First-principles data

We ran GGA-PBEsol on a neutral Nb antisite on the Ta site (next to 4 Nb and 4 Ta) in ordered Ta₀.₇₅Nb₀.₂₅ (Fm3̄m, No. 225) (niobium-rich, 32 atoms/cell) and found that its formation energy is -0.03 eV.
We ran GGA-PBEsol on a neutral O vacancy (site 3 of 3) in Ta2O5 (Cmmm) (28-atom cell, O-rich) and found that its formation energy is 6.54 eV.
When a neutral vacancy on the Se sublattice (site 2 of 3) in HfSnSSe₃ (P3m1, No. 156) (24-atom supercell, elemental reference states) is calculated with PBE+D3(BJ), the formation energy is 1.46 eV.
We ran r²SCAN on a neutral vacancy on the Si sublattice (site 1 of 6) in ordered Sn₀.₂Ge₀.₂Si₀.₆ (R3m, No. 160) (30-atom supercell, elemental reference states) (remark: doubtful: it includes the strain energy of another functional's geometry) and found that its formation energy is 3.09 eV.
We ran MACE-MPA-0 (machine-learned potential) on a neutral Ni vacancy (14-fold site) in Ni20B6Sn3 (Fm-3m) (29-atom cell, from the pure elements) and found that its formation energy is 0.95 eV.
We ran GGA-PBEsol on a neutral vacancy on the N sublattice (next to 4 Sc and 2 Y) in YSc₃InN₅ (Cm, No. 8) (30-atom supercell, elemental reference states) and found that its formation energy is 3.83 eV.
When a neutral Ni antisite on the Co site in CoNi₃ (I4/mmm, No. 139) (nickel-rich, 32 atoms/cell) is calculated with GGA-PBEsol, the formation energy is -0.05 eV.
When a neutral vacancy on the Sb sublattice in B₂AsSb (R3m, No. 160) (28-atom supercell, elemental reference states) is calculated with r²SCAN (remark: doubtful: it includes the strain energy of another functional's geometry), the formation energy is 4.67 eV.
When a neutral Nb antisite on the Hf site in HfNb₃Al₂C₂ (P3m1, No. 156) (32-atom supercell, elemental reference states) is calculated with GGA-PBE, the formation energy is 0.31 eV.
We ran r²SCAN on a neutral Ge antisite on the C site in Si₄Ge₃C (P4̄3m, No. 215) (64-atom supercell, elemental reference states) and found that its formation energy is -1.56 eV.
When a neutral vacancy on the O sublattice (next to 1 Mg and 3 Zn) in ordered Mg₀.₅Zn₀.₅O (R3m, No. 160) (28-atom supercell, elemental reference states) is calculated with GGA-PBEsol, the formation energy is 4.29 eV.
When a neutral H interstitial in HfZrS2Te2 (Pm) (24-atom cell, from the pure elements) is calculated with rev-vdW-DF2, the formation energy is 0.86 eV.